DFT results

When a complex of Ti substituting for Hf and P substituting for Si in tetragonal HfO4Si in I41/amd (+1 charge state, C_2v configuration) is calculated with PBEsol at r2SCAN's lattice, the mean distance from P to 4 O neighbours (for the defect's P) is 1.551 Å.